Computed values

Within r²SCAN+rVV10, Ta(110) on an orthorhombic perovskite-structured YAlO$_3$(100) substrate is found to have a spacing of 1.89 Å.
Within r²SCAN+rVV10, Pt(001) on a Pb-terminated tetragonal perovskite-structured PbTiO$_3$(100) substrate is found to have a spacing of 2.21 Å.
Within r²SCAN+rVV10, Al(111) on SrVO3(110) (cubic perovskite structure) is found to have a spacing of 1.65 Å.
Within r²SCAN+rVV10, Rh(111) on a X2 oxyorthosilicate-structured Y$_2$SiO$_5$($\bar{1}$11) substrate is found to have a spacing of 2.07 Å.
Ir(001) on a MoSi-terminated A15-structured Mo$_3$Si(001) substrate was studied in r²SCAN+rVV10, where its spacing equals 1.97 Å.
Within r²SCAN+rVV10, NiAl(110) on a HfO$_2$(100) (polar orthorhombic hafnia type) substrate is found to have a spacing of 1.80 Å.
Within r²SCAN+rVV10, Pt(001) on a HfO$_2$(001) (tetragonal zirconia type) substrate is found to have a spacing of 1.84 Å.
Within r²SCAN+rVV10, Cu(001) on a SiO$_2$(0001) (quartz type) substrate is found to have a spacing of 2.91 Å.